the gas-phase reaction TaH(OEt)4 → Ta(OEt)3 + EtOH by PBE0-D3(BJ) (remark: not checked against measurements; the saddle lies below the separated products) -> one-step enthalpic barrier at 298 K 230.5 kJ/mol, molar entropy of activation for one step at 298 K and 1 bar 4 J/(mol K)
tetragonal SnO2 (P42/mnm) with 3.12% of the O atoms replaced by S (1.7×10²¹ cm⁻³), periodic array of neutral dopants, at the undoped r2SCAN lattice, site symmetry m, no spin-orbit coupling by TASK on r2SCAN geometries (remark: not checked against measurements; another form is close in energy, and other methods may prefer it; the valence band edge is ill-defined) -> theoretical mean energy of the S p level in the gap (above the valence band edge) 0.40 eV, theoretical bottom of the S p level in the gap (above the valence band edge) 0.37 eV, theoretical top of the S p level in the gap (above the valence band edge) 0.44 eV, fractional occupation of the S p impurity level within the gap 100 %, share on S of the S p level in the gap 47 %
clean Ru(0001) surface, C atom (bonded to 3 H and C; C-C 1.50 Å; one of 3 alike) of intact adsorbed Si(OEt)4, coverage 0.99 per nm² by r2SCAN on r2SCAN+rVV10 geometries (remark: the hole is probably overscreened in this small cell) -> q_Bader(C) with the core hole (hole charge included) -1.12 e, adsorbate's uptake of Bader electrons in response to core ionisation (overstates the charge transfer) 0.44
P63mc 4H-SiC with 6.25% Sb occupancy of the C sublattice (3.0×10²¹ cm⁻³), periodic array of neutral dopants, site beside 4 Si (hexagonal), at the undoped r2SCAN lattice, site symmetry 3m, no spin-orbit coupling by LAK on r2SCAN geometries (remark: not checked against measurements; another form is close in energy, and other methods may prefer it; the valence band edge is ill-defined) -> change in energy with doping of the lowest level split from the top of the valence band, for majority spin -0.390 eV, spectral weight w of the lowest-lying sublevel of the majority-spin valence-band edge 65 %, energy shift on doping of the second-lowest component of the split valence band maximum in the majority-spin channel 1.871 eV, host VBM character of the second-lowest VBM-derived majority-spin level 24 %
native cobalt oxide, modelled as wurtzite CoO(0001) with 5.7 bridging OH/nm², HfCl4 adsorbed on a full inhibitor layer of aniline (bound by aniline + OH* → C6H6N* + H2O; 3.6 per nm²), less one molecule per cell,, 1.40 nm² cell by r2SCAN+rVV10 (remark: not checked against measurements; includes a rearrangement of the surface) -> adsorption energy of the intact molecule, negative when bound -2.74 eV
NiB (Cmcm) by RPBE + Boltzmann transport (remark: the same calculation in r2SCAN missed its lab check) -> a-axis phonon-limited resistivity at 673 K 36.2 μΩ-cm, ρph along the b axis at 673 K 28.8 μΩ-cm, c-axis phonon-limited resistivity at 673 K 25.3 μΩ-cm, phonon-limited electrical resistivity at 673 K, averaged over directions 29.4 μΩ-cm
one Ag atom on free-standing monolayer 1H-MoSe2 with a vacancy of one Mo and three of its Se neighbours (cut from the upper face) by HSE06+rVV10 on r2SCAN+rVV10 geometries (remark: not checked against measurements; leaving the opening costs more) -> Ea for penetration of the sheet from above, from the landing site 0.14 eV, permeation barrier through the sheet from the lower side, relative to the adsorption site where the atom lands 0.06 eV, through-sheet diffusion barrier from the deepest site 0.34 eV
Mo(110)-(2×1)-O (θ = 1/2, 3-fold hollow sites), surface Mo atom (bonded to H, O and 10 Mo; 1.2 Å below the adsorbate-free surface's top heavy atom) beside reacted CF3COOH (split into C2F3O2 (on Mo) and H (on Mo)), coverage 0.89 per nm² by r2SCAN+rVV10 (remark: other products may be lower) -> r(Mo-H) 2.03 Å, r(Mo-O) 2.03 Å, shortest Mo-Mo bond distance 2.61 Å, max. Mo-Mo bond distance 3.18 Å
amorphous oxide of In and Zn in the atomic ratio 1:1, O atom (neighbours Zn at 1.94 Å (which has 4 O), In at 2.09 Å (5 O), In at 2.24 Å (6 O), Zn at 2.27 Å (4 O); 1.68 Å from the defect) at an O vacancy (charge +2; the missing O was bonded to 1 In and 3 Zn; nearest metals Zn at 1.9 Å, In at 2.1 Å, Zn at 2.2 Å, Zn at 3.1 Å and Zn at 3.2 Å) by HSE06 ΔSCF on r2SCAN geometries (remark: not checked against measurements; a learned potential made the glass; without the cell's charged background, about 0.2 eV higher per unit of positive charge) -> O 1s binding energy relative to the average for oxygen in the defect-free film 0.72 eV
amorphous In-Ga oxide (In:Ga = 1:5), In atom (bonded to 6 O at 2.04 to 2.32 Å), defect-free, quenched sample 2 by r2SCAN (remark: such values missed their lab check, which had only other elements; a learned potential made the glass) -> ¹¹⁵In C_Q 201 MHz, ηQ 0.23
the gas-phase reaction SiMe3(NEt2) + H2O → SiMe2(NEt2)(OH) + CH4 by PBE0-D3(BJ) -> reaction enthalpy change, ΔH_rxn (298 K) -105.5 kJ/mol, molar reaction entropy Δ_rS_m at 298 K and 1 bar -12 J/(mol K)
H/Si(110) (1 H on each first-layer Si), reaction Si-H* + SiMe3(NMe2) → Si-SiMe3* + HNMe2 (SiMe3(NMe2) = (dimethylamino)trimethylsilane), 1.25 nm² cell by HSE06-D3(BJ)//r2SCAN+rVV10 (remark: not checked against measurements) -> reaction energy before product desorption, relative to the separated reactants -0.22 eV, reaction energy to the fully separated products, referenced to the separated reactants 0.13 eV, desorption energy of the gaseous by-product 0.35 eV
baddeleyite-type HfO2, carbon–zirconium defect pair (C_O–Zr_Hf), charge -2, on the O site with 4 Hf at 2.14 to 2.25 Å by r2SCAN -> O Bader charge (one atom, 4.6 Å from the defect center) -1.30 e
single N-for-O substitution in an amorphous oxide with cation composition In:Ga:Zn = 1:1:4, at an O site originally bonded to Ga at 1.85 Å, Ga at 1.85 Å, Zn at 1.92 Å, Fermi level at the conduction band minimum, against ½N2 and ½O2 by DD-PBE0 (remark: a learned potential made the glass; not checked against measurements, and a related check on crystals missed; a single hole may be bound too weakly; one site in one model) -> energy of formation for charge state 0 4.49 eV
F adatom defect on a suspended 1T-SnS2 monolayer by r2SCAN+rVV10 (remark: the same atoms are lower as another defect; such values missed their lab check) -> (+1/-1) level relative to the valence band maximum 1.05 eV, (+1/-1) level's depth below the conduction band minimum 0.90 eV, Fermi-level position of the +1/-1 charge-state transition, with the vacuum level as zero -6.06 eV
gas-phase dissociative ionization e⁻ + CrO2HEt → CrO2Et⁺ + H + 2 e⁻ by ωB97M-V//ωB97X-D3(BJ) (remark: not checked against measurements) -> thermodynamic threshold energy at 0 K 11.21 eV
amorphous phase of In-Ga-Zn-O with 4:2:3 cation stoichiometry, nearest metal to an H on metal at an O vacancy holding two H (charge +2) by HSE06 ΔSCF on r2SCAN geometries (remark: not checked against measurements; a learned potential made the glass; without the cell's charged background, about 0.2 eV higher per unit of positive charge) -> mean In 3d core-level binding-energy shift over 4 In sites (relative to the In mean in the defect-free film) 0.15 eV, In 3d BE shift vs. the defect-free film's In mean (lowest of 4 In sites) -0.16 eV, In 3d core-level binding energy shift relative to the In average in the defect-free film (maximum over 4 sites where the atom is In) 0.46 eV
sphalerite (ZnS), migration of the fluorine interstitial, path: the lowest for long-range travel, charge -1 by r2SCAN (remark: not checked against measurements) -> diffusion energy barrier 1.35 eV, activation volume for migration (positive when the barrier increases with pressure) -2.3 Å^3, lowest slope of migration energy vs. tensile biaxial strain in the (001) plane among hop orientations -19 meV/%, strain derivative of the migration barrier for biaxial strain in the (001) plane (tensile positive), maximum over orientations 23 meV/%, smallest signed change in migration barrier per unit tensile strain over all orientations, uniaxial stress along [110] -50 meV/%, maximum strain derivative of the migration barrier over orientations, uniaxial stress along [110] (tensile strain positive) 30 meV/%
bare (100) face of TiN, reaction triazole → C2H3N3* (with its ring open; triazole = 1,2,4-triazole), 1.16 nm² cell by optB88-vdW//r2SCAN+rVV10 (remark: r2SCAN+rVV10 missed its lab check on barriers) -> ETS − EIS, with the adsorbed state as initial state (IS) 1.14 eV, apparent barrier (transition state vs. separated reactants) 0.04 eV
amorphous InGaZnO4 (cooled at 270 K/ps), O atom (bonded to 1 Ga and 2 Zn; 2.70 Å from the defect) at an O vacancy (charge +2; the missing O was bonded to 1 In, 1 Ga and 1 Zn; nearest metals Zn at 2.0 Å, In at 2.3 Å, Ga at 2.5 Å, Zn at 3.1 Å and In at 3.3 Å) by HSE06 on r2SCAN geometries (remark: such values missed their lab check; a learned potential made the glass) -> ¹⁷O quadrupole coupling constant (C_Q) 5.85 MHz
gas-phase dissociative ionization e⁻ + allyl → CH2=C=CH2 + H⁺ + 2 e⁻, parent molecule: allyl radical by ωB97M-V//ωB97X-D3(BJ) (remark: not checked against measurements) -> thermodynamic threshold energy at 0 K 15.83 eV
amorphous In-Ga oxide (In:Ga = 3:1), O atom (bonded to 3 In and 1 Ga at 1.88 to 2.31 Å), defect-free, quenched sample 4 by LAK on r2SCAN geometries (remark: such values missed their lab check; a learned potential made the glass) -> ¹⁷O quadrupole coupling constant (C_Q) 2.50 MHz
defect complex of an oxygen vacancy and an added nitrogen atom near the a-Al2O3/a-InGa3Zn2O8 heterointerface, 1.2 Å into the amorphous Al2O3 from interface 1 by HSE06 (remark: one site in one model; includes a wider rearrangement of the stack; this method missed its lab check) -> Fermi level above the amorphous InGa3Zn2O8 VBM at which charge states +3 and +2 have equal formation energy 1.17 eV
La-doped tetragonal (P42/nmc) ZrO2 with La on 6.25% of cation sites and compensating vacancies on 1.56% of O sites, clamped to the polar phase's (111) plane at -2% biaxial strain, in its own lowest orientation, one quasi-random Zr30La2O63 cell by r2SCAN+rVV10 (remark: not checked against measurements) -> pseudocubic short-axis length 5.108 Å, intermediate pseudocubic lattice parameter 5.114 Å, max(apc, bpc, cpc) 5.229 Å